Simulation summary

Compound & Functional & Remark & Charge state with the lowest formation energy at midgap E_F [e] & Most positive stable charge state [e] & Minimum stable charge state [e] \\
\hline
vanadium on W's site beside O on Se's site in free-standing monolayer 2H-WSe2 & dielectric-dependent range-separated hybrid r²SCAN & a charge is only barely stable & -1 & 1 & -1 \\